Computed values

compound & space group & method & single-crystal elastic constant C44 [GPa] & Poisson's ratio from the Hill-averaged bulk and shear moduli & speed of sound (longitudinal, polycrystalline) [km s⁻¹] & polycrystalline transverse sound velocity [km s⁻¹] & elastic Debye temperature θ$_D$ [K] \\
\hline
Sr3Lu4O9 & R32 & MACE-MPA-0+D3(BJ) (machine-learned potential) & 46.07 & 0.292 & 5.147 & 2.790 & 374.5 \\